MoNi4 [I4/m]; DFT-LDA; DOS within ~0.2 eV of E_F 0.990 states/eV per atom